First-principles data

## Ru7Ir3 (P-6m2)
r2SCAN+rVV10 results
E_form: 0.00 eV/atom

## BaCu3O4 (Cmmm), Ge substituting for Cu (site 2 of 2), 1 in 12
HSE06 results
remark: doubtful
calculated width of the largest electronic gap close to E_F: 0.869 eV
calculated highest occupied to lowest unoccupied eigenvalue gap: 0.190 eV
total magnetic moment per cell: 5 Bohr magnetons
highest spin magnetic moment among all atomic sites: 0.651 Bohr magnetons